[DFT (PBE)] Y4Pd4AlBi (P4/m), +1.5% uniaxial strain along [100] (remark: doubtful): energy relative to the unstrained structure = 1.309 meV per atom
[MACE-MPA-0 (machine-learned potential)] Li2CoCl4 (Cmmm, orthorhombic), -1.5% biaxial strain in the (001) plane: energy relative to the unstrained structure = 1.673 meV per atom, mean in-plane stress σ∥ (positive = tensile) = -0.938 GPa
[GFN1-xTB (tight binding)] boron nitride (P-6m2, hexagonal), +1% biaxial strain in the (0001) plane: energy relative to the unstrained structure = 6.030 meV per atom, mean in-plane stress σ∥ (positive = tensile) = 10.21 GPa
[MACE-MPA-0 (machine-learned potential)] alpha-gallium mononitride, +1.5% biaxial strain in the (0001) plane: energy relative to the unstrained structure = 6.310 meV per atom, mean in-plane stress σ∥ (positive = tensile) = 5.634 GPa
[PET-MAD-S 1.6 (machine-learned potential)] Ti8Si5Ge3 (P2/m, monoclinic), +3% biaxial strain in the (001) plane: energy relative to the unstrained structure = 12.06 meV per atom, mean in-plane stress σ∥ (positive = tensile) = 4.158 GPa
[Buckingham (force field)] TiO2-II (Pbcn), -1.5% biaxial strain in the (100) plane: energy relative to the unstrained structure = 3.763 meV per atom, mean in-plane stress σ∥ (positive = tensile) = -4.093 GPa
[DFT (PBE)] YSc2N3 (P-3m1, trigonal), -1.6% uniaxial strain along [1-100]: energy relative to the unstrained structure = 3.385 meV per atom, uniaxial stress σ (positive in tension) = -5.286 GPa
[PET-MAD-S 1.6 (machine-learned potential)] Ge2SiN4 (P21/m, monoclinic), +1% uniaxial strain along [001]: energy relative to the unstrained structure = 0.928 meV per atom, uniaxial stress σ (positive in tension) = 2.548 GPa
[GFN1-xTB (tight binding)] Ga5AlP4As2 (Cm, monoclinic), -1.5% biaxial strain in the (100) plane: energy relative to the unstrained structure = 3.263 meV per atom, mean in-plane stress σ∥ (positive = tensile) = -1.560 GPa
[MACE-MPA-0 (machine-learned potential)] AlBAs2 (I212121, orthorhombic), -2% uniaxial strain along [001]: energy relative to the unstrained structure = 1.430 meV per atom, uniaxial stress σ (positive in tension) = -1.223 GPa
[PET-OMAD-S (machine-learned potential)] Ti (P6/mmm), +0.5% uniaxial strain along [11-20]: energy relative to the unstrained structure = 0.170 meV per atom, uniaxial stress σ (positive in tension) = 0.744 GPa
[SevenNet-l3i5 (machine-learned potential)] KLiH2O2 (Pm, monoclinic), -3% biaxial strain in the (100) plane, other dimensions held: energy relative to the unstrained structure = 4.640 meV per atom, mean in-plane stress σ∥ (positive = tensile) = -2.032 GPa
[DFT (PBE)] InGaAs2 (P3m1, trigonal), -1.5% biaxial strain in the (11-20) plane: energy relative to the unstrained structure = 4.459 meV per atom, mean in-plane stress σ∥ (positive = tensile) = -1.709 GPa
[PET-OMAD-S (machine-learned potential)] CdZnSSe (P3m1, trigonal), -2% biaxial strain in the (0001) plane: energy relative to the unstrained structure = 5.872 meV per atom, mean in-plane stress σ∥ (positive = tensile) = -2.067 GPa
[DFT (PBE)] GeSiO4 (Cmmm, orthorhombic), +1% uniaxial strain along [010]: energy relative to the unstrained structure = 1.143 meV per atom, uniaxial stress σ (positive in tension) = 4.121 GPa
[SevenNet-0 (machine-learned potential)] manganous oxide (I-4m2, tetragonal), +0.75% biaxial strain in the (001) plane (remark: doubtful: it relaxed to a cell whose proportions differ from the given one's by over 8%): energy relative to the unstrained structure = 0.374 meV per atom, mean in-plane stress σ∥ (positive = tensile) = 0.555 GPa
[AM05] RuIr3O8 (R-3, rhombohedral), -1.6% biaxial strain in the (0001) plane: energy relative to the unstrained structure = 10.21 meV per atom, mean in-plane stress σ∥ (positive = tensile) = -10.64 GPa
[RPBE] GaAlP2 (P-4m2, tetragonal), +1.5% biaxial strain in the (001) plane: energy relative to the unstrained structure = 3.739 meV per atom, mean in-plane stress σ∥ (positive = tensile) = 1.820 GPa
[SevenNet-l3i5 (machine-learned potential)] Ti2Ga2SnGe (P4mm), +1% uniaxial strain along [110]: energy relative to the unstrained structure = 0.445 meV per atom, uniaxial stress σ (positive in tension) = 0.774 GPa
[PET-MAD-S 1.6 (machine-learned potential)] Re2Cr (P-3m1, trigonal), +2.4% biaxial strain in the (10-10) plane, other dimensions held: energy relative to the unstrained structure = 32.15 meV per atom, mean in-plane stress σ∥ (positive = tensile) = 14.84 GPa
[AM05] GeSi7 (Pmm2, orthorhombic), +1.5% shear strain between [100] and [010]: energy relative to the unstrained structure = 0.669 meV per atom, shearing stress (τ) = 0.700 GPa
[PET-OMat-S (machine-learned potential)] Si5Ge3Sn2 (R3m, rhombohedral), +1.5% biaxial strain in the (0001) plane: energy relative to the unstrained structure = 4.664 meV per atom, mean in-plane stress σ∥ (positive = tensile) = 2.008 GPa
[PET-OMAD-S (machine-learned potential)] HfZrTi2O8 (P-4m2), -0.8% biaxial strain in the (110) plane: energy relative to the unstrained structure = 0.998 meV per atom, mean in-plane stress σ∥ (positive = tensile) = -1.552 GPa
[MACE-MPA-0 (machine-learned potential)] BaSnHf2O6 (Pmm2, orthorhombic), +1.6% biaxial strain in the (001) plane, other dimensions held: energy relative to the unstrained structure = 8.089 meV per atom, mean in-plane stress σ∥ (positive = tensile) = 5.258 GPa
[MACE-MPA-0 (machine-learned potential)] CoNiSi4 (P4/mmm, tetragonal), -1.5% uniaxial strain along [100]: energy relative to the unstrained structure = 1.730 meV per atom, uniaxial stress σ (positive in tension) = -2.780 GPa
[DFT (PBEsol)] BaSrZr2O6 (Amm2, orthorhombic), +1.2% uniaxial strain along [001]: energy relative to the unstrained structure = 1.213 meV per atom, uniaxial stress σ (positive in tension) = 2.271 GPa
[DFT (PBEsol)] Pb3S2Se (P-3m1, trigonal), +1.5% uniaxial strain along [11-20], other dimensions held: energy relative to the unstrained structure = 1.681 meV per atom, uniaxial stress σ (positive in tension) = 1.402 GPa
[rigid-ion Morse (force field)] karrooite (magnesium dititanate), -2% biaxial strain in the (001) plane: energy relative to the unstrained structure = 10.65 meV per atom, mean in-plane stress σ∥ (positive = tensile) = -7.526 GPa
[DFT (PBE)] Al2SeS, nanosheet, -2% biaxial strain in its plane: energy relative to the unstrained structure = 7.619 meV per atom, mean in-plane 2D stress (positive = tensile) = -2.121 N/m
[MS2] SnPb2Si3Ge6 (P31m, trigonal), -2.4% biaxial strain in the (0001) plane, other dimensions held: energy relative to the unstrained structure = 14.94 meV per atom, mean in-plane stress σ∥ (positive = tensile) = -3.973 GPa
[DFT (PBEsol)] Tl8C4Te2SeS (R3m), +2% biaxial strain in the (11-20) plane: energy relative to the unstrained structure = 4.726 meV per atom, mean in-plane stress σ∥ (positive = tensile) = 1.554 GPa
[DFT-LDA] Mg6SeTe5 (Cmmm, orthorhombic), +0.8% biaxial strain in the (001) plane: energy relative to the unstrained structure = 1.130 meV per atom, mean in-plane stress σ∥ (positive = tensile) = 0.859 GPa